According to rev-vdW-DF2, Sn3PtSe8 (P-3m1, no. 164) (under biaxial strain of +1% in the (0001) plane) has a calculated band gap of 0.00 eV.
At the PBEsol level, RuFe2Pd (P4/mmm, no. 123) (+1.5% biaxial strain parallel to (100), zero out-of-plane strain) (remark: not the ground state) shows a mean distance to the nearest neighbour of 2.569 Å, a shortest distance from Fe to its first shell of neighbours of 2.546 Å and a longest distance from Fe to its first shell of neighbours of 3.146 Å.
According to optB88-vdW, GaAl6As6P (R3m, no. 160) has an electron effective mass of 0.11 electron masses.
According to PBE, ScTaFe2 (Fm-3m, no. 225) has a calculated band gap of 0.00 eV.